r2SCAN+rVV10 predicts that the reaction SiMe2(NMe2)2 → SiMe2(NMe2)* + NMe2* (dissociative adsorption) on TiN(100) clean surface (1.16 nm² cell) (remark: crowded by its periodic images) has a QTAIM (Bader) charge of the reacting Ti atom at the transition state of 1.94 e and a QTAIM (Bader) charge of the reacting Si atom at the transition state of 2.96 e.
r2SCAN+rVV10 predicts that the reaction C4H12NOSi* + H2 → C4H13NOSi + H* at a full inhibitor layer of bis(dimethylamino)dimethylsilane (bound by SiMe2(NMe2)2 + H* → SiC4H12N* + C2H7N; 2.0 per nm²) on amorphous TiO2 with 4.1 OH per nm² (1.46 nm² cell) (remark: one patch of a glass that a learned potential made) has a partial charge of the reacting Ti atom at the transition state from Bader analysis of 2.26 e, a partial charge of the reacting O atom at the transition state from Bader analysis of -1.44 e and a partial charge of the reacting N atom at the transition state from Bader analysis of -1.49 e.
r2SCAN+rVV10 gives the reaction EtOH → OEt* + H* (by O-H scission; EtOH = ethanol) on pristine C54-TiSi2(001) (1.57 nm² cell) (remark: the slab has a lower form) a partial charge of the reacting Ti atom at the transition state from Bader analysis of 1.43 e, a partial charge of the reacting Si atom at the transition state from Bader analysis of -0.47 e, a partial charge of the reacting O atom at the transition state from Bader analysis of -1.14 e and a partial charge of the reacting H atom at the transition state from Bader analysis of 0.12 e.